formula  case  theory  shortest adsorbate-to-substrate N–Mo bond distance [Å]  N–H bond length in the adsorbate [Å]  intramolecular N–N bond length of the adsorbed species [Å]
NH2NH adsorbed on Mo(110) precovered with 5.3 I per nm²  1.12 nm² cell  rev-vdW-DF2  2.14  1.03  1.45